Computed values

At the r2SCAN+rVV10 level, high-temperature GeSe2 (orbitals: Ge Se) shows a Ge p-orbital character of the CBM in the freestanding monolayer of 12 %, a Se s contribution to the monolayer conduction band minimum of 5 % and a Se p-orbital character of the CBM in the freestanding monolayer of 50 %.